compound	symmetry	functional	volume [A^3/atom]
GdYIr3Ga	R3m	SevenNet-l3i5 (machine-learned potential)	18
ZrTaIr₂	#6	r2SCAN meta-GGA	17